DFT results

- SnCdSiO5 (C2/c), at p = 4 GPa: DFT (LDA) calculated band gap 2.51 eV
- Mo2TiWTe8 (Pmm2), at p = 2 GPa: r2SCAN+rVV10 (remark: without LO-TO splitting) highest zone-center phonon 295 cm⁻¹
- copper scandium oxide (CuScO2) (Pna21), cell parameters taken from CuGaO2: MACE-MPA-0 (machine-learned potential) lowest optical phonon at the zone centre (negative if imaginary) 57.35 cm⁻¹
- KRbP2F8 (C2): DFT-PBEsol calculated band gap 4.47 eV
- ZnSb2 (I4122), cell parameters taken from CdSb2: TM density of states within about 0.2 eV of the Fermi level 0.163 states/eV per atom
- gallium niobate (GaNbO4) (F-43m): MS2 (remark: doubtful: it includes the strain energy of another functional's geometry) formation energy -2.21 eV per atom
- VTlK2Se4 (I-42m), at p = 0.5 GPa: DFT-r2SCAN volume 29.9 Å³ per atom
- ZrCdNa2O4 (I-4): MACE-MPA-0 (machine-learned potential) volume 16.8 Å³ per atom